DFT results

At the HSE12 level, SrCuP in P-6m2 shows a bulk modulus of 68 GPa. At the SevenNet-l3i5 (machine-learned potential) level, HfTiIr2 in Pmmm (3 + 3 superlattice) shows a bulk modulus of 211 GPa. According to PET-MAD-S 1.6 (machine-learned potential), Ta2NbMo3 in C2/m has a bulk modulus of 159 GPa. At the r2SCAN meta-GGA level, zincblende aluminum nitride shows a bulk modulus of 212 GPa. When AlN (hexagonal, P63mc) is measured, the bulk modulus is 207.9 GPa.